Relaxed structures from a DFT study of Co(acac)3 adsorbed on Si-terminated CoSi2(111) precovered with 5.4 Cl per nm²

They can include metastable forms and reference structures, such as a clean host or a free molecule. Learned potentials proposed many of the starting structures, and made any amorphous part.

A slab (C15Cl8Co49H21O6Si96), relaxed in rev-vdW-DF2 with the first 72 atoms held:
195
Lattice="13.1029 0 0 -6.5515 11.3475 0 0 0 35" pbc="T T F"
Si 4.368 0 6
Si 10.919 0 6
Si 1.092 1.891 6
Si 7.643 1.891 6
Si -2.184 3.783 6
Si 4.368 3.783 6
Si 1.092 5.674 6
Si 7.643 5.674 6
Si -2.184 7.565 6
Si 4.368 7.565 6
Si -5.46 9.456 6
Si 1.092 9.456 6
Co 2.184 0 6.772
Co 8.735 0 6.772
Co -1.092 1.891 6.772
Co 5.46 1.891 6.772
Co 2.184 3.783 6.772
Co 8.735 3.783 6.772
Co -1.092 5.674 6.772
Co 5.459 5.674 6.772
Co -4.368 7.565 6.772
Co 2.184 7.565 6.772
Co -1.092 9.456 6.772
Co 5.459 9.456 6.772
Si 0 0 7.544
Si 6.551 0 7.544
Si 3.276 1.891 7.544
Si 9.827 1.891 7.544
Si 0 3.783 7.544
Si 6.551 3.783 7.544
Si -3.276 5.674 7.544
Si 3.276 5.674 7.544
Si 0 7.565 7.544
Si 6.551 7.565 7.544
Si -3.276 9.456 7.544
Si 3.276 9.456 7.544
Si 2.184 0 9.088
Si 8.735 0 9.088
Si -1.092 1.891 9.088
Si 5.46 1.891 9.088
Si 2.184 3.783 9.088
Si 8.735 3.783 9.088
Si -1.092 5.674 9.088
Si 5.459 5.674 9.088
Si -4.368 7.565 9.088
Si 2.184 7.565 9.088
Si -1.092 9.456 9.088
Si 5.459 9.456 9.088
Co 0 0 9.861
Co 6.551 0 9.861
Co 3.276 1.891 9.861
Co 9.827 1.891 9.861
Co 0 3.783 9.861
Co 6.551 3.783 9.861
Co -3.276 5.674 9.861
Co 3.276 5.674 9.861
Co 0 7.565 9.861
Co 6.551 7.565 9.861
Co -3.276 9.456 9.861
Co 3.276 9.456 9.861
Si 4.368 0 10.633
Si 10.919 0 10.633
Si 1.092 1.891 10.633
Si 7.643 1.891 10.633
Si -2.184 3.783 10.633
Si 4.368 3.783 10.633
Si 1.092 5.674 10.633
Si 7.643 5.674 10.633
Si -2.184 7.565 10.633
Si 4.368 7.565 10.633
Si -5.46 9.456 10.633
Si 1.092 9.456 10.633
Si 6.552 0.029 12.175
Si 3.271 1.879 12.164
Si 9.815 1.905 12.18
Si -0.01 3.773 12.181
Si 6.582 3.781 12.175
Si -3.274 5.678 12.17
Si 3.27 5.655 12.173
Si -0.012 7.579 12.18
Si 6.579 7.571 12.171
Si -3.28 9.466 12.185
Si 3.277 9.465 12.166
Si 6.552 11.328 12.175
Co 10.902 0.005 12.944
Co 1.099 1.87 12.928
Co 4.385 3.749 12.921
Co 1.074 5.678 12.934
Co 4.37 7.559 12.9
Co 1.104 9.484 12.928
Co 4.363 0.025 12.97
Co 7.648 1.9 13.011
Co -2.194 3.802 12.965
Co 7.676 5.681 12.978
Co -2.203 7.562 12.967
Co -5.445 9.457 13.013
Si 5.468 5.673 13.611
Si -1.091 9.473 13.646
Si 5.451 9.451 13.64
Si 12.011 1.881 13.653
Si 2.177 3.773 13.651
Si -1.088 5.687 13.737
Si 2.184 7.568 13.66
Si 8.735 0.012 13.754
Si 5.475 1.899 13.766
Si 8.743 3.785 13.77
Si -4.373 7.573 13.785
Si -4.374 11.343 13.762
Si 1.107 1.89 15.219
Si -2.154 3.821 15.248
Si 4.342 3.788 15.187
Si 1.085 5.675 15.229
Si 4.352 7.535 15.191
Si 1.127 9.439 15.202
Si 4.364 11.345 15.245
Si 4.372 0.056 15.252
Si 7.641 1.884 15.311
Si 7.601 5.694 15.273
Si -2.193 7.549 15.257
Si -5.463 9.467 15.345
Co -1.071 1.909 15.929
Co 2.186 3.808 15.946
Co 5.413 5.655 15.871
Co -1.1 9.448 15.918
Co 5.435 9.433 15.895
Co 2.18 7.549 15.972
Co 2.175 0.012 16.106
Co 8.767 3.772 16.111
Co -1.036 5.684 16.096
Co 2.168 11.306 16.12
Co 5.435 1.932 16.154
Co 8.697 7.526 16.152
Si 9.933 1.9 16.614
Si 3.233 2.005 16.631
Si 0.065 3.713 16.632
Si 6.479 3.869 16.611
Si -3.271 5.667 16.596
Si 3.274 5.681 16.642
Si 0.043 7.636 16.604
Si 3.303 9.36 16.611
Si -3.216 9.485 16.587
Si -0.021 11.239 16.604
Si 6.425 7.52 16.746
Si 6.455 11.334 16.723
Cl 9.308 0.753 18.36
Cl 2.599 0.884 18.367
Cl 5.91 1.025 18.354
Cl 7.806 3.961 18.358
Cl -2.036 5.655 18.366
Cl -3.882 8.495 18.373
H 4.123 3.762 18.803
Cl 6.113 7.416 18.838
Cl 6.166 11.03 18.794
H 1.092 9.196 18.873
H -1.345 2.778 19.282
H -0.533 8.865 19.525
H 5.001 4.988 19.729
C 4.506 4.009 19.809
C 0.495 9.139 19.8
H 5.234 3.248 20.111
C 11.348 2.848 20.298
H 10.252 2.913 20.259
H 0.503 10.134 20.267
O 2.543 5.063 20.54
O 0.655 6.906 20.539
O 0.039 4.319 20.684
C 1.09 8.098 20.711
H 11.621 1.917 20.822
C 3.353 4.099 20.768
C -1.155 4.015 21.035
C 2.063 8.497 21.639
H 2.365 9.543 21.631
Co 1.12 5.484 21.702
H 3.995 2.373 21.85
C 3.246 3.161 21.806
C -1.9 4.653 22.037
H 10.174 4.327 22.183
C 2.669 7.648 22.573
C 2.249 3.171 22.79
O 2.378 6.416 22.753
O 1.33 4.051 22.907
C -1.416 5.679 22.859
O -0.22 6.131 22.86
H 4.705 7.67 23.216
H 3.889 9.253 23.372
C 3.759 8.17 23.473
H -2.441 7.41 23.586
H 1.281 1.492 23.694
H 3.066 1.408 23.758
C 2.203 2.079 23.828
H -3.325 5.881 23.871
C -2.333 6.347 23.851
H 3.528 7.918 24.517
H 2.161 2.525 24.832
H -1.884 6.304 24.853

A slab (C15Cl8Co49H21O6Si96), relaxed in rev-vdW-DF2 with the first 72 atoms held:
195
Lattice="13.1029 0 0 -6.5515 11.3475 0 0 0 35" pbc="T T F"
Si 4.368 0 6
Si 10.919 0 6
Si 1.092 1.891 6
Si 7.643 1.891 6
Si -2.184 3.783 6
Si 4.368 3.783 6
Si 1.092 5.674 6
Si 7.643 5.674 6
Si -2.184 7.565 6
Si 4.368 7.565 6
Si -5.46 9.456 6
Si 1.092 9.456 6
Co 2.184 0 6.772
Co 8.735 0 6.772
Co -1.092 1.891 6.772
Co 5.46 1.891 6.772
Co 2.184 3.783 6.772
Co 8.735 3.783 6.772
Co -1.092 5.674 6.772
Co 5.459 5.674 6.772
Co -4.368 7.565 6.772
Co 2.184 7.565 6.772
Co -1.092 9.456 6.772
Co 5.459 9.456 6.772
Si 0 0 7.544
Si 6.551 0 7.544
Si 3.276 1.891 7.544
Si 9.827 1.891 7.544
Si 0 3.783 7.544
Si 6.551 3.783 7.544
Si -3.276 5.674 7.544
Si 3.276 5.674 7.544
Si 0 7.565 7.544
Si 6.551 7.565 7.544
Si -3.276 9.456 7.544
Si 3.276 9.456 7.544
Si 2.184 0 9.088
Si 8.735 0 9.088
Si -1.092 1.891 9.088
Si 5.46 1.891 9.088
Si 2.184 3.783 9.088
Si 8.735 3.783 9.088
Si -1.092 5.674 9.088
Si 5.459 5.674 9.088
Si -4.368 7.565 9.088
Si 2.184 7.565 9.088
Si -1.092 9.456 9.088
Si 5.459 9.456 9.088
Co 0 0 9.861
Co 6.551 0 9.861
Co 3.276 1.891 9.861
Co 9.827 1.891 9.861
Co 0 3.783 9.861
Co 6.551 3.783 9.861
Co -3.276 5.674 9.861
Co 3.276 5.674 9.861
Co 0 7.565 9.861
Co 6.551 7.565 9.861
Co -3.276 9.456 9.861
Co 3.276 9.456 9.861
Si 4.368 0 10.633
Si 10.919 0 10.633
Si 1.092 1.891 10.633
Si 7.643 1.891 10.633
Si -2.184 3.783 10.633
Si 4.368 3.783 10.633
Si 1.092 5.674 10.633
Si 7.643 5.674 10.633
Si -2.184 7.565 10.633
Si 4.368 7.565 10.633
Si -5.46 9.456 10.633
Si 1.092 9.456 10.633
Si 6.541 0.015 12.174
Si 3.261 1.872 12.175
Si 9.832 1.881 12.182
Si -0.008 3.768 12.172
Si 6.569 3.789 12.166
Si -3.263 5.672 12.177
Si 3.285 5.676 12.169
Si -0.012 7.574 12.173
Si 6.569 7.573 12.172
Si -3.287 9.473 12.176
Si 3.276 9.466 12.178
Si 6.558 11.331 12.174
Co 4.377 3.763 12.919
Co 1.095 5.678 12.897
Co 4.375 7.583 12.945
Co 1.078 9.464 12.932
Co 4.366 0.009 12.989
Co 1.078 1.877 12.96
Co 7.643 1.909 12.96
Co 10.913 3.766 12.961
Co 7.671 5.678 12.976
Co -2.195 7.586 12.954
Co -5.459 9.456 13.002
Co 4.388 11.339 12.964
Si 5.468 5.68 13.604
Si 2.177 0.002 13.744
Si 8.735 0.003 13.668
Si 5.463 1.896 13.731
Si 12.008 1.885 13.747
Si 2.183 3.784 13.652
Si 8.75 3.788 13.748
Si -1.088 5.673 13.657
Si -4.36 7.573 13.75
Si 2.186 7.575 13.678
Si -1.095 9.47 13.726
Si 5.464 9.445 13.754
Si 1.088 1.946 15.238
Si 7.646 1.932 15.238
Si 4.356 3.78 15.19
Si 1.119 5.696 15.17
Si -2.154 7.587 15.235
Si 1.079 9.438 15.212
Si 4.38 11.327 15.249
Si 4.388 0.047 15.276
Si -2.159 3.786 15.251
Si 7.682 5.702 15.271
Si 4.372 7.555 15.255
Si 7.623 9.427 15.298
Co 5.449 5.632 15.849
Co -1.068 5.684 15.946
Co 2.185 3.809 15.953
Co 2.188 7.566 15.996
Co 2.191 11.341 15.964
Co 5.446 1.877 16.096
Co 12.007 1.895 16.11
Co 8.743 3.76 16.105
Co 8.729 7.53 16.097
Co -1.092 9.444 16.068
Co 5.435 9.4 16.116
Co -4.394 11.346 16.064
Si -3.273 9.461 16.532
Si 6.623 0.006 16.599
Si 13.083 -0.001 16.555
Si 9.791 1.809 16.577
Si 3.239 1.971 16.608
Si 6.535 3.837 16.559
Si -3.178 5.679 16.629
Si 3.27 5.666 16.619
Si 0.039 7.495 16.617
Si 3.189 9.438 16.633
Si 0.06 3.893 16.682
Si 6.482 7.435 16.735
Cl 5.886 2.759 18.341
Cl 2.648 0.825 18.366
Cl -0.648 2.69 18.371
Cl 9.247 4.609 18.386
Cl -3.794 8.437 18.352
Cl -0.589 10.27 18.376
Cl 5.935 10.361 18.37
Cl 6.259 7.036 18.811
H -0.286 5.733 19.21
H 8.407 1.659 19.345
H 9.054 0 19.585
H -0.798 7.371 19.733
C 8.765 0.932 20.088
C -0.5 6.373 20.08
H 0.431 6.455 20.664
H 7.921 0.726 20.767
H 4.497 11.075 20.798
C 9.893 1.523 20.889
C -1.561 5.734 20.935
H -2.763 7.503 20.974
C 11.012 0.738 21.201
O 9.72 2.742 21.235
O -1.338 4.51 21.228
C -2.675 6.482 21.342
H 1.033 0.764 21.41
H 6.606 10.651 21.722
C 12.112 1.192 21.942
H 7.322 6.38 21.858
C 0.244 0.334 22.049
H 8.305 7.856 22.065
C 9.399 5.986 22.155
C 8.17 6.822 22.404
O -0.911 2.32 22.538
Co 10.785 3.583 22.543
O 9.384 4.837 22.717
H 0.618 0.34 23.082
H 7.917 6.807 23.473
O 9.866 2.503 23.785
O -1.315 4.581 23.789
C 10.033 2.585 25.049
C -1.386 4.406 25.053
H 9.391 0.595 25.508
H 0.561 5.119 25.576
H -0.701 6.359 25.6
H 8.127 1.825 25.655
C 10.9 3.47 25.704
C 9.191 1.622 25.847
C -0.485 5.311 25.854
H 10.941 3.43 26.791
H 9.387 1.697 26.923
H -0.607 5.164 26.933

A slab (C15Cl8Co49H21O6Si96), relaxed in rev-vdW-DF2 with the first 72 atoms held:
195
Lattice="13.1029 0 0 -6.5515 11.3475 0 0 0 35" pbc="T T F"
Si 4.368 0 6
Si 10.919 0 6
Si 1.092 1.891 6
Si 7.643 1.891 6
Si -2.184 3.783 6
Si 4.368 3.783 6
Si 1.092 5.674 6
Si 7.643 5.674 6
Si -2.184 7.565 6
Si 4.368 7.565 6
Si -5.46 9.456 6
Si 1.092 9.456 6
Co 2.184 0 6.772
Co 8.735 0 6.772
Co -1.092 1.891 6.772
Co 5.46 1.891 6.772
Co 2.184 3.783 6.772
Co 8.735 3.783 6.772
Co -1.092 5.674 6.772
Co 5.459 5.674 6.772
Co -4.368 7.565 6.772
Co 2.184 7.565 6.772
Co -1.092 9.456 6.772
Co 5.459 9.456 6.772
Si 0 0 7.544
Si 6.551 0 7.544
Si 3.276 1.891 7.544
Si 9.827 1.891 7.544
Si 0 3.783 7.544
Si 6.551 3.783 7.544
Si -3.276 5.674 7.544
Si 3.276 5.674 7.544
Si 0 7.565 7.544
Si 6.551 7.565 7.544
Si -3.276 9.456 7.544
Si 3.276 9.456 7.544
Si 2.184 0 9.088
Si 8.735 0 9.088
Si -1.092 1.891 9.088
Si 5.46 1.891 9.088
Si 2.184 3.783 9.088
Si 8.735 3.783 9.088
Si -1.092 5.674 9.088
Si 5.459 5.674 9.088
Si -4.368 7.565 9.088
Si 2.184 7.565 9.088
Si -1.092 9.456 9.088
Si 5.459 9.456 9.088
Co 0 0 9.861
Co 6.551 0 9.861
Co 3.276 1.891 9.861
Co 9.827 1.891 9.861
Co 0 3.783 9.861
Co 6.551 3.783 9.861
Co -3.276 5.674 9.861
Co 3.276 5.674 9.861
Co 0 7.565 9.861
Co 6.551 7.565 9.861
Co -3.276 9.456 9.861
Co 3.276 9.456 9.861
Si 4.368 0 10.633
Si 10.919 0 10.633
Si 1.092 1.891 10.633
Si 7.643 1.891 10.633
Si -2.184 3.783 10.633
Si 4.368 3.783 10.633
Si 1.092 5.674 10.633
Si 7.643 5.674 10.633
Si -2.184 7.565 10.633
Si 4.368 7.565 10.633
Si -5.46 9.456 10.633
Si 1.092 9.456 10.633
Si 6.551 0.032 12.176
Si 3.277 1.886 12.166
Si 9.817 1.901 12.181
Si -0.013 3.768 12.178
Si 6.58 3.779 12.177
Si -3.272 5.684 12.171
Si 3.268 5.658 12.172
Si -0.01 7.586 12.179
Si 6.573 7.575 12.179
Si -3.271 9.472 12.184
Si 3.273 9.474 12.16
Si 6.548 11.334 12.174
Co 1.101 1.871 12.928
Co 4.389 3.762 12.932
Co 1.067 5.671 12.921
Co 4.364 7.565 12.897
Co 1.098 9.496 12.938
Co 4.366 0.029 12.974
Co 10.903 0.007 12.958
Co 7.651 1.895 13.012
Co -2.195 3.802 12.963
Co 7.667 5.683 12.964
Co -2.193 7.569 12.972
Co -5.443 9.461 12.993
Si 2.178 3.774 13.648
Si 5.464 5.681 13.639
Si 2.178 7.572 13.622
Si 5.449 9.454 13.64
Si 12.012 1.884 13.654
Si -1.09 5.688 13.732
Si -1.089 9.48 13.664
Si 2.182 -0.001 13.755
Si 8.74 0.007 13.773
Si 5.477 1.904 13.769
Si 8.741 3.786 13.754
Si -4.364 7.575 13.761
Si 1.106 1.89 15.218
Si -2.152 3.823 15.245
Si 4.351 3.806 15.2
Si 1.072 5.659 15.213
Si 7.61 5.687 15.243
Si 4.332 7.553 15.187
Si 1.137 9.439 15.227
Si 4.376 0.058 15.258
Si 7.65 1.878 15.311
Si -2.183 7.555 15.262
Si -5.453 9.478 15.309
Si 4.367 11.338 15.27
Co -1.071 1.912 15.929
Co 2.189 3.804 15.941
Co 5.428 5.68 15.933
Co 2.169 7.525 15.892
Co 5.438 9.435 15.896
Co -1.103 9.457 15.945
Co 2.175 0.011 16.103
Co 8.761 3.782 16.092
Co -1.039 5.678 16.095
Co 8.712 7.528 16.118
Co 2.185 11.288 16.145
Co 5.447 1.943 16.155
Si 9.926 1.913 16.593
Si 3.242 2.003 16.62
Si 0.069 3.714 16.633
Si 6.491 3.873 16.616
Si -3.269 5.669 16.584
Si 3.268 5.682 16.62
Si 6.453 7.546 16.596
Si 0.052 7.625 16.593
Si -3.228 9.482 16.606
Si -0.013 11.25 16.617
Si 3.296 9.319 16.746
Si 6.461 11.336 16.72
Cl 9.295 0.802 18.335
Cl 2.613 0.894 18.363
Cl 5.914 1.058 18.361
Cl 7.812 3.978 18.364
Cl -2.059 5.646 18.371
Cl -3.974 8.49 18.389
Cl 3.309 8.924 18.825
Cl 6.197 11.017 18.79
H 4.026 3.91 18.868
H 0.37 9.246 19.088
H -1.308 2.747 19.327
H 4.8 5.31 19.631
H -1.176 8.551 19.637
C 4.432 4.29 19.821
C -0.246 9.026 19.977
H 5.263 3.646 20.133
H 10.265 2.817 20.272
C 11.36 2.776 20.336
H -0.47 9.981 20.472
O 2.434 5.216 20.636
O 0.349 6.851 20.653
H 11.643 1.834 20.836
O 0.021 4.244 20.84
C 3.328 4.326 20.844
C 0.517 8.099 20.883
C -1.189 3.935 21.117
Co 1 5.519 21.826
H 4.173 2.698 21.943
C 3.352 3.412 21.909
C 1.363 8.647 21.858
H 1.437 9.732 21.907
C -1.994 4.56 22.084
H 10.078 4.221 22.174
C 2.163 7.895 22.728
O 2.158 6.621 22.827
C 2.397 3.362 22.933
C -1.557 5.567 22.954
O -0.372 6.045 23.007
O 1.395 4.145 23.054
H 4.152 8.232 23.437
H 3.101 9.677 23.537
H -2.62 7.255 23.728
C 3.133 8.587 23.65
H 3.391 1.687 23.892
H 9.597 5.709 23.901
C -2.518 6.18 23.942
H 1.605 1.697 24.019
C 2.509 2.324 24.021
H 2.904 8.318 24.692
H 2.556 2.824 24.999
H -2.107 6.089 24.957

A slab (C15Cl8Co49H21O6Si96), relaxed in rev-vdW-DF2 with the first 72 atoms held:
195
Lattice="13.1029 0 0 -6.5515 11.3475 0 0 0 35" pbc="T T F"
Si 4.368 0 6
Si 10.919 0 6
Si 1.092 1.891 6
Si 7.643 1.891 6
Si -2.184 3.783 6
Si 4.368 3.783 6
Si 1.092 5.674 6
Si 7.643 5.674 6
Si -2.184 7.565 6
Si 4.368 7.565 6
Si -5.46 9.456 6
Si 1.092 9.456 6
Co 2.184 0 6.772
Co 8.735 0 6.772
Co -1.092 1.891 6.772
Co 5.46 1.891 6.772
Co 2.184 3.783 6.772
Co 8.735 3.783 6.772
Co -1.092 5.674 6.772
Co 5.459 5.674 6.772
Co -4.368 7.565 6.772
Co 2.184 7.565 6.772
Co -1.092 9.456 6.772
Co 5.459 9.456 6.772
Si 0 0 7.544
Si 6.551 0 7.544
Si 3.276 1.891 7.544
Si 9.827 1.891 7.544
Si 0 3.783 7.544
Si 6.551 3.783 7.544
Si -3.276 5.674 7.544
Si 3.276 5.674 7.544
Si 0 7.565 7.544
Si 6.551 7.565 7.544
Si -3.276 9.456 7.544
Si 3.276 9.456 7.544
Si 2.184 0 9.088
Si 8.735 0 9.088
Si -1.092 1.891 9.088
Si 5.46 1.891 9.088
Si 2.184 3.783 9.088
Si 8.735 3.783 9.088
Si -1.092 5.674 9.088
Si 5.459 5.674 9.088
Si -4.368 7.565 9.088
Si 2.184 7.565 9.088
Si -1.092 9.456 9.088
Si 5.459 9.456 9.088
Co 0 0 9.861
Co 6.551 0 9.861
Co 3.276 1.891 9.861
Co 9.827 1.891 9.861
Co 0 3.783 9.861
Co 6.551 3.783 9.861
Co -3.276 5.674 9.861
Co 3.276 5.674 9.861
Co 0 7.565 9.861
Co 6.551 7.565 9.861
Co -3.276 9.456 9.861
Co 3.276 9.456 9.861
Si 4.368 0 10.633
Si 10.919 0 10.633
Si 1.092 1.891 10.633
Si 7.643 1.891 10.633
Si -2.184 3.783 10.633
Si 4.368 3.783 10.633
Si 1.092 5.674 10.633
Si 7.643 5.674 10.633
Si -2.184 7.565 10.633
Si 4.368 7.565 10.633
Si -5.46 9.456 10.633
Si 1.092 9.456 10.633
Si 6.541 0.015 12.173
Si 3.262 1.871 12.174
Si 9.833 1.882 12.183
Si -0.008 3.768 12.172
Si 6.569 3.789 12.165
Si -3.262 5.673 12.178
Si 3.284 5.677 12.169
Si -0.014 7.575 12.173
Si 6.569 7.574 12.172
Si -3.287 9.472 12.177
Si 3.274 9.467 12.178
Si 6.558 11.331 12.173
Co 4.377 3.763 12.916
Co 1.093 5.679 12.897
Co 4.375 7.584 12.944
Co 1.076 9.465 12.932
Co 4.366 0.007 12.989
Co 1.079 1.875 12.958
Co 7.643 1.909 12.96
Co 10.915 3.767 12.963
Co 7.672 5.68 12.975
Co -2.194 7.585 12.957
Co -5.459 9.456 13.003
Co 4.388 11.339 12.964
Si 2.182 3.785 13.647
Si 5.468 5.68 13.6
Si 2.178 0.001 13.745
Si 8.734 0.002 13.666
Si 5.462 1.895 13.728
Si 12.009 1.885 13.744
Si 8.75 3.789 13.743
Si -1.088 5.675 13.668
Si 2.184 7.576 13.675
Si -1.095 9.469 13.732
Si -4.359 7.574 13.753
Si 5.464 9.446 13.754
Si 1.09 1.942 15.237
Si 7.644 1.93 15.236
Si 4.358 3.777 15.186
Si 1.114 5.702 15.17
Si -2.15 7.59 15.24
Si 1.075 9.437 15.213
Si 4.38 11.325 15.249
Si 4.389 0.044 15.276
Si -2.157 3.79 15.253
Si 7.681 5.705 15.27
Si 4.371 7.561 15.253
Si 7.622 9.428 15.298
Co 5.448 5.634 15.845
Co 2.185 3.809 15.944
Co -1.068 5.688 15.964
Co 2.184 7.569 15.989
Co 2.19 11.342 15.961
Co -1.092 1.897 16.104
Co 5.447 1.876 16.091
Co 8.742 3.764 16.094
Co 8.724 7.531 16.102
Co -1.092 9.441 16.081
Co 5.431 9.403 16.117
Co -4.391 11.344 16.066
Si -3.271 9.46 16.536
Si 6.623 0.004 16.602
Si 9.793 1.813 16.562
Si 3.24 1.972 16.605
Si 6.534 3.837 16.553
Si -3.181 5.681 16.628
Si 3.272 5.667 16.588
Si 3.182 9.437 16.644
Si 6.532 11.345 16.558
Si 0.063 3.894 16.673
Si 6.475 7.438 16.738
Si 0.041 7.492 16.655
Cl 5.899 2.756 18.337
Cl -3.821 8.427 18.343
Cl 2.657 0.824 18.365
Cl -0.619 2.683 18.388
Cl 9.229 4.622 18.4
Cl -0.573 10.251 18.359
Cl 5.909 10.382 18.373
Cl 6.223 7.045 18.81
H 1.037 5.579 18.98
H 8.371 0.954 19.14
H 2.719 6.105 19.366
H 9.863 1.774 19.718
C 1.723 5.896 19.778
C 8.961 1.229 20.026
H -0.841 6.568 20.199
H 1.822 5.062 20.494
C 1.211 7.103 20.516
H 8.334 1.895 20.64
C -0.173 7.275 20.692
C 2.738 11.344 20.824
H 11.358 0.513 20.991
O 2.121 7.873 20.972
O 1.747 10.56 21.02
H -2.759 7.589 21.081
H -2.546 9.364 21.087
C 4.045 11.143 21.291
C -0.743 8.284 21.482
C -2.241 8.422 21.569
H 6.264 9.006 21.726
C 4.441 10.053 22.079
O -0.094 9.142 22.176
H 6.503 10.722 22.153
Co 1.79 9.172 22.294
C 5.903 9.828 22.365
H -2.544 8.483 22.624
O 3.657 9.176 22.58
H 6.041 9.521 23.41
O 1.694 7.715 23.487
O 1.613 10.542 23.577
C 1.545 7.846 24.75
C 1.464 10.323 24.826
H 0.708 5.905 25.094
H 6.943 0.747 25.361
H 2.455 6.009 25.359
C 1.427 9.062 25.438
H 8.704 0.904 25.455
C 1.504 6.542 25.506
C 7.865 0.224 25.659
H 1.301 9.024 26.518
H 1.335 6.692 26.578
H 7.823 0.001 26.731

A slab (C15Cl8Co49H21O6Si96), relaxed in rev-vdW-DF2 with the first 72 atoms held:
195
Lattice="13.1029 0 0 -6.5515 11.3475 0 0 0 35" pbc="T T F"
Si 4.368 0 6
Si 10.919 0 6
Si 1.092 1.891 6
Si 7.643 1.891 6
Si -2.184 3.783 6
Si 4.368 3.783 6
Si 1.092 5.674 6
Si 7.643 5.674 6
Si -2.184 7.565 6
Si 4.368 7.565 6
Si -5.46 9.456 6
Si 1.092 9.456 6
Co 2.184 0 6.772
Co 8.735 0 6.772
Co -1.092 1.891 6.772
Co 5.46 1.891 6.772
Co 2.184 3.783 6.772
Co 8.735 3.783 6.772
Co -1.092 5.674 6.772
Co 5.459 5.674 6.772
Co -4.368 7.565 6.772
Co 2.184 7.565 6.772
Co -1.092 9.456 6.772
Co 5.459 9.456 6.772
Si 0 0 7.544
Si 6.551 0 7.544
Si 3.276 1.891 7.544
Si 9.827 1.891 7.544
Si 0 3.783 7.544
Si 6.551 3.783 7.544
Si -3.276 5.674 7.544
Si 3.276 5.674 7.544
Si 0 7.565 7.544
Si 6.551 7.565 7.544
Si -3.276 9.456 7.544
Si 3.276 9.456 7.544
Si 2.184 0 9.088
Si 8.735 0 9.088
Si -1.092 1.891 9.088
Si 5.46 1.891 9.088
Si 2.184 3.783 9.088
Si 8.735 3.783 9.088
Si -1.092 5.674 9.088
Si 5.459 5.674 9.088
Si -4.368 7.565 9.088
Si 2.184 7.565 9.088
Si -1.092 9.456 9.088
Si 5.459 9.456 9.088
Co 0 0 9.861
Co 6.551 0 9.861
Co 3.276 1.891 9.861
Co 9.827 1.891 9.861
Co 0 3.783 9.861
Co 6.551 3.783 9.861
Co -3.276 5.674 9.861
Co 3.276 5.674 9.861
Co 0 7.565 9.861
Co 6.551 7.565 9.861
Co -3.276 9.456 9.861
Co 3.276 9.456 9.861
Si 4.368 0 10.633
Si 10.919 0 10.633
Si 1.092 1.891 10.633
Si 7.643 1.891 10.633
Si -2.184 3.783 10.633
Si 4.368 3.783 10.633
Si 1.092 5.674 10.633
Si 7.643 5.674 10.633
Si -2.184 7.565 10.633
Si 4.368 7.565 10.633
Si -5.46 9.456 10.633
Si 1.092 9.456 10.633
Si 0.005 0.03 12.18
Si 6.547 0.019 12.172
Si 3.273 1.91 12.182
Si 9.8 1.897 12.178
Si -0.018 3.761 12.183
Si 6.516 3.784 12.183
Si 9.808 5.642 12.179
Si 3.285 5.66 12.176
Si 0.025 7.544 12.17
Si 6.554 7.562 12.169
Si -3.258 9.47 12.166
Si 3.289 9.451 12.166
Co 10.912 0.013 12.939
Co 1.101 5.641 12.935
Co -2.168 7.544 12.879
Co -5.442 9.479 12.915
Co 1.1 9.457 12.923
Co 4.367 0.021 12.976
Co 1.103 1.907 12.987
Co 7.612 1.917 12.98
Co 4.349 3.789 13.027
Co 10.897 3.765 12.976
Co 7.62 5.659 12.966
Co 4.379 7.548 12.963
Si 8.723 0.009 13.632
Si -4.358 7.57 13.6
Si 2.19 7.553 13.646
Si -1.084 9.45 13.619
Si 5.473 9.466 13.607
Si 2.186 0.02 13.73
Si 12.001 1.89 13.738
Si -1.095 5.638 13.677
Si 5.445 1.896 13.773
Si 2.165 3.787 13.786
Si 8.719 3.778 13.758
Si 5.465 5.679 13.778
Si -2.122 7.519 15.137
Si 1.037 5.683 15.223
Si -5.413 9.414 15.205
Si 1.085 9.456 15.249
Si 10.871 0.016 15.267
Si 1.07 1.931 15.285
Si 7.615 1.894 15.287
Si 10.903 3.737 15.309
Si 4.316 3.819 15.314
Si 7.649 5.722 15.263
Si 4.362 7.564 15.281
Si -2.151 11.292 15.273
Co 8.704 0.014 15.893
Co -4.296 7.561 15.86
Co 2.165 7.583 15.919
Co -1.094 9.389 15.886
Co 5.47 9.44 15.855
Co -1.106 5.648 15.985
Co 2.175 0 16.056
Co 5.41 1.841 16.118
Co -1.067 1.854 16.107
Co 8.701 3.78 16.088
Co 5.489 5.708 16.14
Co 2.078 3.853 16.192
Si 6.522 11.28 16.422
Si 6.534 3.795 16.547
Si 3.238 1.884 16.558
Si -3.233 5.754 16.639
Si 3.175 5.765 16.633
Si -0.003 7.535 16.642
Si -3.219 9.36 16.589
Si 6.671 7.653 16.731
Si 3.279 9.469 16.688
Si 0.009 11.234 16.722
Si 9.781 1.855 16.754
Si -0.158 3.815 16.871
C -1.05 1.888 18.197
Cl 6.002 2.727 18.345
Cl 8.885 4.664 18.3
Cl 4.517 5.77 18.334
Cl -3.816 10.581 18.326
Cl 2.611 2.894 18.363
O -0.555 3.254 18.485
C 10.586 1.735 18.562
H 6.037 11.165 18.626
H 10.372 0.651 18.676
Cl 6.874 7.937 18.831
Cl 3.436 9.567 18.829
Cl -0.082 10.855 18.833
H 0.827 0.991 18.898
H -2.998 7.538 18.85
C -0.254 0.84 18.974
H 8.151 1.463 19.571
H -1.93 8.761 19.623
O -1.662 5.505 19.676
C -2.344 7.75 19.71
C 10.115 2.332 19.821
C -1.268 6.715 19.833
H 12.577 0.849 20.041
C 0.043 7.108 20.144
H 2.841 7.433 20.068
O 0.986 4.925 20.241
Co -0.663 4.044 20.308
C 1.09 6.202 20.347
H 0.253 8.172 20.252
C 8.799 1.859 20.36
O 10.761 3.124 20.547
H -2.985 7.692 20.606
C 2.442 6.695 20.776
H 8.297 2.666 20.908
H 3.139 5.855 20.876
O 0.363 2.609 20.964
H 9.002 1.035 21.067
H 2.736 1.615 21.657
H 2.341 7.199 21.75
H 1.425 0.479 21.999
O -0.954 4.814 22.003
C 0.878 2.551 22.131
C 1.871 1.434 22.315
C -0.34 4.473 23.074
C 0.578 3.424 23.187
H 2.216 1.354 23.352
H -0.485 6.375 24.045
H 1.059 3.258 24.149
C -0.689 5.318 24.272
H -1.766 5.233 24.476
H -0.126 5.018 25.162
